{"compound": "rutile MgF2", "space_group": "#136", "method": "PBE0", "bulk modulus K [GPa]": 101, "measured": "bulk modulus 99.57 GPa (rutile, polycrystal, 298 K, isothermal, ultrasonic pulse)"}
{"compound": "KTaO3", "space_group": "Pm-3m", "method": "r2SCAN+rVV10", "bulk modulus K [GPa]": 214, "measured": "bulk modulus 235 GPa (cubic perovskite, adiabatic)"}